a lone Au adatom at a step of Al(100) whose edge runs along a close-packed row was studied in r²SCAN+rVV10 (remark: this method missed its lab check on metal adatoms), where its adsorption energy at the step's foot, from the free atom (negative if bound) equals -4.468 eV.

Within GGA-PBEsol, a single Mn adatom at a square-microfacet (A-type) step on the Cu(111) surface (remark: the same calculation in r2SCAN+rVV10 missed its lab check on metal adatoms) is found to have an adsorption energy at the step's foot, from the free atom (negative if bound) of -3.593 eV.